DFT results

Compound, Case, Method, Remark, "Log10 of the net rate per site in s⁻¹, ignoring competing reactions (150 °C)", "Log10 of the net rate per site in s⁻¹, ignoring competing reactions (250 °C)", "Log10 of the net rate per site in s⁻¹, ignoring competing reactions (350 °C)"
amorphous HfO2 with 6.7×10¹⁴ OH/cm², "reaction Hf(NEtMe)4 → HfC12H32N4(H)* (in which the surface's O-H bond parts, with what it took from the surface in brackets; Hf(NEtMe)4 = tetrakis(ethylmethylamido)hafnium) at a full inhibitor layer of (dimethylamino)trimethylsilane (bound by SiMe3(NMe2) + H* → SiC3H9* + C2H7N; 2.5 per nm²), A = 1.19 nm², P = 10 Pa", transition-state theory on HSE06-D3(BJ)//r2SCAN+rVV10, "not checked against measurements; a product has no bond to the surface, and might desorb; an unconfirmed saddle; one patch of a glass that a learned potential made; the product can fall back, so it assumes a further step that takes 1 s; with estimated vibrations", -12.3, -13.5, -14.3
amorphous SiO2 with 4.1×10¹⁴ OH/cm², "reaction [C2H3O2]* + CoCp(CO)2 → [C2H3O2]Co(C5H5)(CO)* + CO (CoCp(CO)2 = dicarbonyl(cyclopentadienyl)cobalt) at a full inhibitor layer of acetic acid (bound by AcOH + OH* → C2H3O2* + H2O; 3.4 per nm²), less one molecule per cell,, A = 1.45 nm², P = 10 Pa", transition-state theory on optB88-vdW//r2SCAN+rVV10, not checked against measurements; a structure isn't fully relaxed; an unconfirmed saddle; one patch of a glass that a learned potential made; the slab has a lower form; with estimated vibrations, -13.1, -10.6, -9.0
bare Ru(0001), "reaction [C2H2N3]H* + Ru(EtCp)2 → [C2H2N3]Ru(EtCp)* + EtCpH (Ru(EtCp)2 = bis(ethylcyclopentadienyl)ruthenium) at a full inhibitor layer of 1,2,4-triazole (bound by triazole → C2H3N3*; 3.8 per nm²), 1.57 nm² cell, gas at 10 Pa", transition-state theory on rev-vdW-DF2//r2SCAN+rVV10, "not checked against measurements; the product can fall back, so it assumes a further step that takes 1 s; with estimated vibrations", -30.1, -23.6, -19.1
clean Cu(111) surface, "reaction [C2H5S]* + HfCl4 → Cl* + [C2H5S]HfCl3 at a full inhibitor layer of diethyl disulfide (bound by Et2S2 → 2 C2H5S*; 2.7 per nm²), A = 1.48 nm², P = 10 Pa", transition-state theory on rev-vdW-DF2//r2SCAN+rVV10, "not checked against measurements; from a constrained structure, not a true saddle; the products lie above the transition state; the separated products may be too high; the top may be a constrained point on the way into the layer; with estimated vibrations", -2.5, -0.9, 0.1
clean W(110) surface, "reaction MoO2(acac)2 → C10H13MoO6* + H* (by C-H scission; MoO2(acac)2 = bis(acetylacetonato)dioxomolybdenum) at a full inhibitor layer of acetic acid (bound by AcOH → C2H3O2* + ½ H2; 7.4 per nm²), A = 1.48 nm², P = 10 Pa", transition-state theory on rev-vdW-DF2//r2SCAN+rVV10, "not checked against measurements; from a constrained structure, not a true saddle; the final products' energy is unknown; the inhibitors move aside, over an unknown barrier; with estimated vibrations", -43.6, -36.5, -31.5
bare TiN(100), "reaction [CH3O3S]* + Ru(tmm)(CO)3 → [CH3O3S]Ru(tmm)(CO)2* + CO (Ru(tmm)(CO)3 = tricarbonyl(trimethylenemethane)ruthenium) at a full inhibitor layer of methanesulfonic acid (bound by MeSO3H → CH3SO3* + ½ H2; 5.6 per nm²), 1.78 nm² cell, gas at 10 Pa", transition-state theory on optB88-vdW//r2SCAN+rVV10, not checked against measurements; its electronic state is in doubt; with estimated vibrations, -17.3, -14.4, -12.5